First-principles data

Calculations on the reactant complex of the gas-phase ligand exchange Pt(acac)2 + BCl3 → Pt(acac)Cl + BCl2OC(CH3)(CHC(CH3)(O)) (singlet; acac: acetylacetonate) with ωB97X-D3(BJ) yield a Pt–O distance (bond broken in the reaction) of 2.02 angstrom, a Mayer bond order of the reaction's scissile Pt–O bond of 0.90, a B–Cl distance (bond broken in the reaction) of 1.82 angstrom, a Mayer bond order of the reaction's scissile B–Cl bond of 1.13, a d(Pt–Cl) for the bond formed by the reaction of 3.18 angstrom and a Mayer bond order (MBO) of the Pt–Cl bond created during the reaction of 0.09.